{"formula": "an N vacancy near the interface of SiO2 on GaN(1-100)", "case": "4.4 Å into the GaN from interface 1, at a site bonded to 4 Ga", "xc": "HSE06", "remark": "one site in one model; this method missed its lab check", "69Ga isotropic hyperfine interaction at the main spin-bearing atom, charge state +2 [MHz]": 47.9}